Simulation summary

formula	symmetry	case	functional	remark	result	expt.
Pb$_{3}$SSe$_{2}$	P-3m1	(0001) in-plane biaxial strain of +1.5%, no out-of-plane cell relaxation	PET-MAD-S 1.6 (machine-learned potential)	-	lowest optical phonon frequency at Γ (imaginary shown as negative) 26.58 cm^-1	-
LiMgAu$_{8}$Zn$_{2}$Ga$_{4}$	I4/mmm	-	MACE-MPA-0 (machine-learned potential)	-	lowest optical phonon frequency at Γ (imaginary shown as negative) 18.82 cm^-1	-
RbMgCuTe$_{2}$	I-4m2	-	AM05	-	lowest optical phonon frequency at Γ (imaginary shown as negative) 53.26 cm^-1	-
Hf$_{3}$Sn	Pm-3n	-	PBEsol	-	lowest optical phonon frequency at Γ (imaginary shown as negative) 71.00 cm^-1	-
Zr$_{5}$Ir$_{4}$Co	P4/mmm	-	SevenNet-l3i5 (machine-learned potential)	-	lowest optical phonon frequency at Γ (imaginary shown as negative) 25.63 cm^-1	-
CuGa2PS2	I-4m2	-	MACE-MPA-0 (machine-learned potential)	-	lowest optical phonon frequency at Γ (imaginary shown as negative) 70.57 cm^-1	-
TaRuCo$_{2}$	P4/mmm	uniaxial [100] strain of +2.4%	PBEsol	-	lowest optical phonon frequency at Γ (imaginary shown as negative) 141.5 cm^-1	-
Ir3Rh5	P4/mmm	-	SevenNet-l3i5 (machine-learned potential)	-	lowest optical phonon frequency at Γ (imaginary shown as negative) 54.03 cm^-1	-
Nb$_{3}$Mo$_{13}$	Amm2	-	PBEsol	-	lowest optical phonon frequency at Γ (imaginary shown as negative) 110.8 cm^-1	-
BaAu$_{2}$F$_{12}$	P-4m2	-	PET-MAD-S 1.6+D3(BJ) (machine-learned potential)	-	lowest optical phonon frequency at Γ (imaginary shown as negative) 46.83 cm^-1	-
CsKAs$_{3}$	Fmmm	-	PBEsol	-	lowest optical phonon frequency at Γ (imaginary shown as negative) -34.17 cm^-1	-
YScRh$_{2}$Te$_{2}$	P-4m2	-	PBEsol	-	lowest optical phonon frequency at Γ (imaginary shown as negative) 104.3 cm^-1	-
BaHgSi	P63/mmc	-	MACE-MPA-0 (machine-learned potential)	-	lowest optical phonon frequency at Γ (imaginary shown as negative) 53.46 cm^-1	-
TiFe$_{2}$In	P4/mmm	-	PBEsol	-	lowest optical phonon frequency at Γ (imaginary shown as negative) 117.7 cm^-1	-
TiWMoCo5	Amm2	-	PET-OMat-S (machine-learned potential)	-	lowest optical phonon frequency at Γ (imaginary shown as negative) 70.80 cm^-1	-
PbTiH$_{4}$	R-3m	-	HISS	-	lowest optical phonon frequency at Γ (imaginary shown as negative) -459.9 cm^-1	-
Ir$_{2}$NbGe$_{2}$	I4/mmm	-	HSE06	-	lowest optical phonon frequency at Γ (imaginary shown as negative) 32.80 cm^-1	-
FeCo$_{5}$Pd	R3m	-	EAM (force field)	-	lowest optical phonon frequency at Γ (imaginary shown as negative) 49.41 cm^-1	-
alpha-Li$_{3}$N	-	biaxially strained by +1% in the (0001) plane	AM05	-	lowest optical phonon frequency at Γ (imaginary shown as negative) -61.70 cm^-1	-
cubic Laves phase ZrMo$_{2}$	-	-	LDA	-	lowest optical phonon frequency at Γ (imaginary shown as negative) 170.9 cm^-1	-
Pb3Zn3S2Se4	P3m1	-	PBEsol	-	lowest optical phonon frequency at Γ (imaginary shown as negative) -26.17 cm^-1	-
ordered In$_{0.6}$Ga$_{0.4}$As	C2	-	SevenNet-l3i5 (machine-learned potential)	-	lowest optical phonon frequency at Γ (imaginary shown as negative) 65.02 cm^-1	-
Ta$_{3}$Au$_{2}$	I4/mmm	-	EAM (force field)	doubtful: it relaxed to a cell whose proportions differ from the given one's by over 8%	lowest optical phonon frequency at Γ (imaginary shown as negative) 69.44 cm^-1	-
SrGa2	P6/mmm	+4.5% uniaxial strain along [1-100], other dimensions held	r2SCAN	doubtful	lowest optical phonon frequency at Γ (imaginary shown as negative) 65.89 cm^-1	-
NaTaO$_{2}$	P6$_{3}$/mmc	-	vdW-DF-C09	-	lowest optical phonon frequency at Γ (imaginary shown as negative) 62.18 cm^-1	-
cubic perovskite BaZrO$_{3}$	-	-	r2SCAN	-	lowest optical phonon frequency at Γ (imaginary shown as negative) 104.3 cm^-1; ⟨ε$_{∞}$⟩ 4.483; static refractive index n(0) averaged over directions 2.117; n$_{e}$ − n$_{o}$ 0.000	electronic permittivity 4
Ag$_{2}$CdSnSe$_{3}$Te	Cm	-	r2SCAN	-	lowest optical phonon frequency at Γ (imaginary shown as negative) 26.74 cm^-1	-
Ni$_{4}$Pt$_{3}$	Imm2	-	PET-OMat-S (machine-learned potential)	-	lowest optical phonon frequency at Γ (imaginary shown as negative) 57.35 cm^-1	-
CoNi$_{2}$In$_{4}$	R-3m	-	MACE-MPA-0 (machine-learned potential)	-	lowest optical phonon frequency at Γ (imaginary shown as negative) 73.72 cm^-1	-
ordered Al$_{0.5}$In$_{0.5}$SiO$_{3}$	P312	-	rev-vdW-DF2	-	lowest optical phonon frequency at Γ (imaginary shown as negative) 89.05 cm^-1	-
Fe$_{4}$Cd$_{3}$Ge	P4/mmm	-	PBEsol	-	lowest optical phonon frequency at Γ (imaginary shown as negative) 63.93 cm^-1	-
PbZrN$_{2}$	R-3m	-	HSE06	-	lowest optical phonon frequency at Γ (imaginary shown as negative) -120.2 cm^-1	-